{"compound": "rutile MoO2", "space_group": "P42/mnm", "method": "HSE06", "lowest optical phonon at the zone centre (negative if imaginary) [cm⁻¹]": 172.0}
{"compound": "Cd2YSnN", "space_group": "P4/mmm", "method": "PET-OMat-S (machine-learned potential)", "lowest optical phonon at the zone centre (negative if imaginary) [cm⁻¹]": -28.38}
{"compound": "SrAlO3", "space_group": "Pm-3m", "method": "CHGNet 0.3.0 (machine-learned potential)", "lowest optical phonon at the zone centre (negative if imaginary) [cm⁻¹]": 154.4}
{"compound": "3R-MoSe2", "method": "LDA", "lowest optical phonon at the zone centre (negative if imaginary) [cm⁻¹]": 168.6}
{"compound": "SrYPt2Ga2", "space_group": "P-3m1", "method": "HSE06", "lowest optical phonon at the zone centre (negative if imaginary) [cm⁻¹]": 67.79}
{"compound": "BaCdCu2P2", "space_group": "P-3m1", "system": "fixed BaMgCu2P2 cell", "method": "PBEsol", "lowest optical phonon at the zone centre (negative if imaginary) [cm⁻¹]": 90.05}
{"compound": "Tl2CdF4", "space_group": "I4/mmm", "method": "PET-MAD-S 1.6 (machine-learned potential)", "lowest optical phonon at the zone centre (negative if imaginary) [cm⁻¹]": -39.17}
{"compound": "SrGa4O7", "space_group": "C2/c", "system": "uniaxial [001] strain of +1.6%", "method": "HSE06", "lowest optical phonon at the zone centre (negative if imaginary) [cm⁻¹]": 77.36}
{"compound": "Ag3PS4", "space_group": "Pmn21", "system": "(100) biaxial strain, ε = +0.5%", "method": "r2SCAN", "lowest optical phonon at the zone centre (negative if imaginary) [cm⁻¹]": 24.37, "mean electronic relative permittivity": 6.418, "long-wavelength refractive index (mean over directions)": 2.534}
{"compound": "Mg3Ir2PtIn3", "space_group": "P-62m", "method": "SevenNet-l3i5 (machine-learned potential)", "lowest optical phonon at the zone centre (negative if imaginary) [cm⁻¹]": 58.22}
{"compound": "Zn2Al", "space_group": "C2/m", "method": "PET-OMAD-S (machine-learned potential)", "remark": "doubtful: it relaxed to a cell whose proportions differ from the given one's by over 8%", "lowest optical phonon at the zone centre (negative if imaginary) [cm⁻¹]": 62.80}
{"compound": "Zr2Cu2GeSiP2", "space_group": "P-4m2", "method": "PET-MAD-S 1.6 (machine-learned potential)", "lowest optical phonon at the zone centre (negative if imaginary) [cm⁻¹]": 102.9}
{"compound": "Na2ThSnS4", "space_group": "P2/m", "method": "HSE06", "lowest optical phonon at the zone centre (negative if imaginary) [cm⁻¹]": 41.40}
{"compound": "Ba3Ti2O7", "space_group": "Fmm2", "system": "-0.75% uniaxial strain along [010]", "method": "r2SCAN", "lowest optical phonon at the zone centre (negative if imaginary) [cm⁻¹]": 79.49, "mean electronic relative permittivity": 4.855, "long-wavelength refractive index (mean over directions)": 2.203}
{"compound": "Nb2Pd", "space_group": "Fmmm", "system": "(100) biaxial strain, ε = +0.5%", "method": "PBEsol", "lowest optical phonon at the zone centre (negative if imaginary) [cm⁻¹]": 81.62}
{"compound": "Hf2Al", "space_group": "P-62m", "method": "HSE06", "lowest optical phonon at the zone centre (negative if imaginary) [cm⁻¹]": 106.2}